With GGA-PBEsol, we obtain for Be$_3$ZnSe$_4$ (P-43m) a crystallographic density D$_x$ of 4.638 g/cm³, an average nearest-neighbor distance ⟨d$_{NN}$⟩ of 2.265 Å, a unit cell dimension a of 5.268 Å, an average distance d$_{avg}$ from Zn to the 4 nearest atoms of 2.391 Å and an average distance d$_{avg}$ from Be to the 4 nearest atoms of 2.247 Å. Calculations on InCdBiCl6 (P312) with r²SCAN yield a crystallographic density D$_x$ of 3.744 g/cm³, an average nearest-neighbor distance ⟨d$_{NN}$⟩ of 2.717 Å, a unit cell dimension a of 6.962 Å, a unit-cell edge length c of 6.855 Å and a ⟨d$_{NN}$⟩ (In site, 6-fold coordination) of 3.188 Å. With r²SCAN, we obtain for KNaCdS$_2$ (P2/c) a crystallographic density D$_x$ of 2.416 g/cm³, an average nearest-neighbor distance ⟨d$_{NN}$⟩ of 2.695 Å, a unit cell dimension a of 7.332 Å, a b of 6.767 Å, a unit-cell edge length c of 6.709 Å and a β (conventional cell) of 99.82 deg. Calculations on LiVPd$_2$ (P4/mmm) with r²SCAN yield a crystallographic density D$_x$ of 8.209 g/cm³, an average nearest-neighbor distance ⟨d$_{NN}$⟩ of 2.652 Å, a unit cell dimension a of 2.763 Å, a unit-cell edge length c of 7.171 Å and a ⟨d$_{NN}$⟩ (Li site, 12-fold coordination) of 2.689 Å. With GGA-PBEsol, we obtain for Mn₂YGeSi (I4mm) a crystallographic density D$_x$ of 6.382 g/cm³, an average nearest-neighbor distance ⟨d$_{NN}$⟩ of 2.475 Å, a unit cell dimension a of 3.864 Å, a unit-cell edge length c of 10.44 Å and a ⟨d$_{NN}$⟩ (Y site, 16-fold coordination) of 3.127 Å. Calculations on Nb$_3$NiMo$_4$ (P4/mmm) with r²SCAN yield a crystallographic density D$_x$ of 9.462 g/cm³, an average nearest-neighbor distance ⟨d$_{NN}$⟩ of 2.708 Å, a unit cell dimension a of 3.226 Å, a unit-cell edge length c of 12.16 Å and a ⟨d$_{NN}$⟩ (Ni site, 8-fold coordination) of 2.621 Å. With r²SCAN, we obtain for Co$_2$RhAl$_3$ (P4/mmm) a crystallographic density D$_x$ of 6.969 g/cm³, an average nearest-neighbor distance ⟨d$_{NN}$⟩ of 2.479 Å, a unit cell dimension a of 2.896 Å, a unit-cell edge length c of 8.575 Å and a ⟨d$_{NN}$⟩ (Rh site, 8-fold coordination) of 2.560 Å. Calculations on Ta$_2$MoSi$_6$ (C222) with r²SCAN yield a crystallographic density D$_x$ of 8.224 g/cm³, an average nearest-neighbor distance ⟨d$_{NN}$⟩ of 2.549 Å, a unit cell dimension a of 4.701 Å, a b of 8.244 Å, a unit-cell edge length c of 6.527 Å and a ⟨d$_{NN}$⟩ (Mo site, 10-fold coordination) of 2.663 Å. With r2SCAN+rVV10, we obtain for Sn$_2$S$_3$ (tin sesquisulfide) (R-3m) a crystallographic density D$_x$ of 4.796 g/cm³, an average nearest-neighbor distance ⟨d$_{NN}$⟩ of 2.644 Å, a unit cell dimension a of 3.845 Å, a unit-cell edge length c of 27.06 Å and an average distance from the S site to the atoms in its nearest-neighbour shell of 2.703 Å. In experiments on Sn2S3 (ottemannite, Pnma), the density is 4.87 g/cm³ (synthetic). With r²SCAN, we obtain for ordered Mg$_{1.5}$Cd$_{0.5}$Rh$_2$Ge (Cm) a crystallographic density D$_x$ of 7.235 g/cm³, an average nearest-neighbor distance ⟨d$_{NN}$⟩ of 2.546 Å, a unit cell dimension a of 8.854 Å, a b of 5.629 Å, a unit-cell edge length c of 7.543 Å and a β (conventional cell) of 115.0 deg. With HSE, we obtain for La2OS2 (Ibam) a crystallographic density D$_x$ of 5.298 g/cm³, an average nearest-neighbor distance ⟨d$_{NN}$⟩ of 2.585 Å, a unit cell dimension a of 6.548 Å, a b of 11.59 Å, a unit-cell edge length c of 5.912 Å and a ⟨d$_{NN}$⟩ (S site, 7-fold coordination) of 3.059 Å. With r2SCAN+D3(BJ), we obtain for LaBr$_3$ (lanthanum(III) bromide) (Cmcm) a crystallographic density D$_x$ of 5.076 g/cm³, an average nearest-neighbor distance ⟨d$_{NN}$⟩ of 3.024 Å, a unit cell dimension a of 4.256 Å, a b of 12.55 Å, a unit-cell edge length c of 9.276 Å and an average distance d$_{avg}$ from Br to the 2 nearest atoms of 3.042 Å. In the lab, LaBr3 (hexagonal, P63/m) shows a density of 5.1 g/cm³ (298 K). Calculations on HgBe$_4$STe$_4$ (R3m) with r²SCAN yield a crystallographic density D$_x$ of 5.578 g/cm³, an average nearest-neighbor distance ⟨d$_{NN}$⟩ of 2.387 Å, a unit cell dimension a of 4.008 Å, a unit-cell edge length c of 50.02 Å and an average distance from the Be site to the atoms in its nearest-neighbour shell of 2.403 Å. Calculations on Al$_4$BNSb$_4$ (R3m) with r²SCAN yield a crystallographic density D$_x$ of 4.476 g/cm³, an average nearest-neighbor distance ⟨d$_{NN}$⟩ of 2.335 Å, a unit cell dimension a of 3.996 Å, a unit-cell edge length c of 49.89 Å and an average distance from the Sb site to the atoms in its nearest-neighbour shell of 2.534 Å. With r²SCAN, we obtain for NbCu$_2$Al (P4mm) a crystallographic density D$_x$ of 7.373 g/cm³, an average nearest-neighbor distance ⟨d$_{NN}$⟩ of 2.567 Å, a unit cell dimension a of 2.824 Å, a unit-cell edge length c of 6.975 Å and a ⟨d$_{NN}$⟩ (Nb site, 12-fold coordination) of 2.808 Å. Calculations on PdPt2Sn4 (Cm) with r²SCAN yield a crystallographic density D$_x$ of 11.12 g/cm³, an average nearest-neighbor distance ⟨d$_{NN}$⟩ of 2.698 Å, a unit cell dimension a of 12.69 Å, a b of 4.229 Å, a unit-cell edge length c of 5.579 Å and a β (conventional cell) of 104.3 deg.